First-principles data

PET-MAD, on structures that it relaxed and DFT didn't run on cubic GaTi₃N (100) surface in Pm-3m, No. 221 (remark: on the TiGa side of (100), O next to Ti, H to Ga and Ti) finished: H₂O dissociation barrier from the adsorbed state, with energies and relaxed structures from a machine-learned interatomic potential = 0.61 eV, transition-state energy ETS for dissociative adsorption of H₂O (ML force field for both relaxation and energies) = -0.353 eV, MLIP energy of adjacent coadsorbed H₂O fragments (MLIP-relaxed structures) = -1.75 eV
DFT (r2SCAN) run on trigonal FeMn₄Si₃ in P-31m, No. 162 finished: total magnetic moment per atom = 1.7 μB/atom
DFT (r2SCAN) run on triclinic sodium orthotitanate in P-1, No. 2 (remark: no self-trapped carrier was found) finished: energy gain on self-trapping of an excess electron = 0.00 eV, self-trapping energy of a metal- or metalloid-centered electron polaron = 0.00 eV
DFT (r2SCAN) run on orthorhombic Hf₅BN₄ in Cmcm, No. 63 finished: theoretical band gap = 0.0 eV